r2SCAN+rVV10 gives In(101) [I4/mmm] on top of Cd(0001) [P6_3/mmc] a work of separation of 0.881 J/m², a shortest distance across of 3.03 Å and a contact potential of -0.0175 eV.

r2SCAN+rVV10 gives R-3c Fe2O3(0001) on R-3c Al2O3(0001) a work of separation of 3.76 J/m², a shortest distance across of 1.99 Å and an interface dipole of -1.83 eV.

r2SCAN+rVV10 gives I4/mmm In(001) on Fm-3m La(100) a work of separation of 1.90 J/m², a shortest distance across of 3.15 Å and a contact potential of 1.26 eV.

r2SCAN+rVV10 predicts that LiZnP(110) [F-43m] on top of BN(110) [F-43m] has a work of separation of 0.128 J/m², a shortest distance across of 1.93 Å and an interface dipole of -1.10 eV.

r2SCAN+rVV10 predicts that V3Sb(111) [Pm-3n] on top of MoTe2(0001) [P6_3/mmc] (remark: this method failed a lab check: work of separation) has a work of separation of 1.56 J/m².

r2SCAN+rVV10 predicts that F-43m InAs(110) on R-3 CaSnO3(01-12) has a work of separation of 0.665 J/m², a shortest distance across of 2.19 Å and an interface dipole of 0.897 eV.

r2SCAN+rVV10 predicts that MgF2(101) [P4_2/mnm] on top of CdBr2(0001) [P6_3mc] [4H polytype] has a work of separation of 0.201 J/m², a shortest distance across of 3.02 Å and an interface dipole of 0.370 eV.

r2SCAN+rVV10 predicts that Zr2InN(10-10) [P6_3/mmc] on top of Ag3PS4(010) [Pmn2_1] (remark: this method failed a lab check: work of separation) has a work of separation of 1.31 J/m².

r2SCAN+rVV10 gives NiAl(110) in contact with Mo2C(111) a work of separation of 2.85 J/m², a work of adhesion (at most twice the metal's surface energy) of 2.85 J/m², a contact angle of 64.8 degrees and a spacing of 1.80 Å.

r2SCAN+rVV10 gives P-6m2 NbN(10-11) on I41/amd TaBO4(100) (remark: this method failed a lab check: work of separation) a work of separation of 2.52 J/m².

r2SCAN+rVV10 predicts that P-31m SrSb2O6(11-20) on Pnnm FeSe2(010) has a work of separation of 0.919 J/m², a shortest distance across of 1.93 Å and an interface dipole of -0.163 eV.

r2SCAN+rVV10 predicts that Pnma CuSbS2(001) on I4/mmm Ca2ZnN2(110) has a work of separation of 0.804 J/m², a shortest distance across of 1.84 Å and an interface dipole of 1.36 eV.

r2SCAN+rVV10 gives HfO2(101) [P4_2/nmc] on top of Sb2Te3(0001) [R-3m] a work of separation of 0.420 J/m², a shortest distance across of 2.92 Å and an interface dipole of 0.174 eV.

r2SCAN+rVV10 predicts that GaSb(110) [F-43m] on top of BN(0001) [P6_3/mmc] has a work of separation of 0.219 J/m², a shortest distance across of 3.59 Å and an interface dipole of 0.206 eV.

r2SCAN+rVV10 gives Ru(0001) in contact with TaC(001) a work of separation of 3.94 J/m², a work of adhesion (at most twice the metal's surface energy) of 3.94 J/m², a contact angle of 77.6 degrees and a spacing of 2.18 Å.

r2SCAN+rVV10 gives Ta(100) [Im-3m] on top of ZrGeO4(001) [I4_1/a] (remark: this method failed a lab check: work of separation) a work of separation of 2.38 J/m².

r2SCAN+rVV10 predicts that TaMoN(001) [P4/nmm] on top of TaN(10-10) [P-6m2] has a work of separation of 1.55 J/m², a shortest distance across of 2.42 Å and a contact potential of -2.73 eV.

r2SCAN+rVV10 predicts that WTe2(001) [Pmn2_1] on top of FeP2(010) [Pnnm] (remark: this method failed a lab check: work of separation) has a work of separation of 0.341 J/m².

r2SCAN+rVV10 gives P4/mbm Mo3B2(100) on P63/mmc Zr(10-11) a work of separation of 5.62 J/m², a shortest distance across of 2.34 Å and a contact potential of 0.863 eV.

r2SCAN+rVV10 predicts that V3Sb(110) [Pm-3n] on top of ScRh3(110) [Pm-3m] has a work of separation of 6.39 J/m², a shortest distance across of 2.25 Å and a contact potential of -0.591 eV.

r2SCAN+rVV10 gives Pmmn Cu3Al(001) on P63/mmc C(0001) a work of separation of 0.490 J/m², a shortest distance across of 3.03 Å and a contact potential of 0.476 eV.

r2SCAN+rVV10 predicts that ScS(100) [Fm-3m] on top of ZrGeTe4(010) [Cmc2_1] (remark: this method failed a lab check: work of separation) has a work of separation of 0.587 J/m².

r2SCAN+rVV10 predicts that W2C(010) [Pbcn] on top of 4H SiC(10-10) (remark: this method failed a lab check: work of separation) has a work of separation of 3.82 J/m².

r2SCAN+rVV10 gives PtSb(10-10) [P6_3/mmc] on top of CuAl2(110) [I4/mcm] a work of separation of 1.75 J/m², a shortest distance across of 2.44 Å and a contact potential of 0.121 eV.